- hexagonal Na3Sb (space group P63/mmc), +1.5% biaxial strain in the (0001) plane: WC (remark: without LO-TO splitting) highest phonon wavenumber at q = 0 (without LO–TO splitting) 199 1/cm
- orthorhombic Pb3In5 (space group C222): PET-MAD-S 1.6 (machine-learned potential) (remark: without LO-TO splitting) highest phonon wavenumber at q = 0 (without LO–TO splitting) 125 1/cm